Computed values

[DFT-HSE06] Ag1 Sb1 Se1 (No. 62), (010) facet, 6.4 Å film (remark: doubtful: it includes the strain energy of another functional's geometry): surface formation energy = 0.2 J m⁻²
[SevenNet-l3i5 (machine-learned potential)] SiGeBi6O14 (C2): bulk modulus B0 = 125 GPa
[HSE12] Ge2 La1 Mn1 Nb1 (No. 119), (100) facet, 4.0 Å film (remark: doubtful: it includes the strain energy of another functional's geometry): surface formation energy = 1.7 J m⁻²
[DFT-r2SCAN] Ba5Ge2Bi (I4/mcm): average DOS within approximately ±0.4 eV of the Fermi level = 0.430 states/eV per atom